Ca4Al6O12Te (space group I-43m)
functional: r²SCANh
formation energy: -3.2 eV atom⁻¹

Li₃Co₃Ge₆O₁₆ (space group P2₁)
functional: r²SCAN+U
formation energy: -1.8 eV atom⁻¹